r2SCAN+rVV10 gives Hf₂N₄Th (#62) a volume of 13 Å^3/atom.